Simulation summary

When K3SbS3 [R3c, No. 161] is calculated with GGA-PBE, the V/N is 31.6 Å³ per atom.

We ran GGA-PBEsol on HgPdV2S4 [C2/m] and found that its V/N is 16.5 Å³ per atom.

When La2Fe2N5 [P4/mmm] is calculated with r²SCAN, the largest atom-resolved magnetic moment is 2.45 μ_B, the volume magnetization μ_0M is 0.00 T, the absolute spin polarisation at the Fermi level is 0.0 % and the min(E_non-FM) − E_FM is -34.6 meV per magnetic atom.

We ran GGA-PBE on EuGdAlO4 [I4mm, No. 107] and found that its density ρ is 7.80 g cm⁻³, its energy above the lowest-energy combination of other phases is 14 meV/atom and its E_coh is 6.20 eV/atom.

We ran r²SCAN on LaPt3B2 [P6/mmm, No. 191] and found that its density ρ is 14.05 g cm⁻³, its energy above the lowest-energy combination of other phases is 268 meV/atom, its E_coh is 6.15 eV/atom and its N(E_F) is 0.51 per eV per atom.

We ran G₀W₀@r2SCAN on Cd2P2Se6 [R-3, No. 148] (start: r²SCAN) and found that its lowest direct r2SCAN+G0W0 bandgap is 2.67 eV and its offset of the smallest direct gap above the band gap in G0W0 starting from r2SCAN is 0.28 eV.

We ran r²SCAN on CaAuBi [R3m, No. 160] and found that its magnetization M is 0.00 μB per atom.

When CrSbTe [P21/c] is calculated with r2SCAN+rVV10 (remark: the magnetic order is undecided), the largest atom-resolved magnetic moment is 3.08 μ_B, the volume magnetization μ_0M is 0.47 T, the absolute spin polarisation at the Fermi level is 82 % and the min(E_non-FM) − E_FM is 2.4 meV per magnetic atom.